1. am-Al₂O₃ with a surface OH concentration of 7.2 per nm², surface O atom (bonded to 3 Al, and to In of the adsorbate; 1.8 Å below the adsorbate-free surface's top heavy atom) beside intact adsorbed InCl3, surface coverage 0.90 nm⁻²: r²SCAN+rVV10 (remark: one small patch, and a learned potential made the glass; the surface is metastable, as it has a lower form; a bond of the surface opens) shortest bond length O-Al 1.85 Å, longest bond length O-Al 1.94 Å, bond length O-In (to the adsorbate) 2.33 Å